At the vdW-DF2 level, SiMe3(NMe2) adsorbed on Ru(0001), with a full layer of H in fcc hollows (coverage 0.99 per nm², intact) (remark: not checked against measurements) shows an E_slab+ads − E_slab − E_ads,free of -0.58 eV.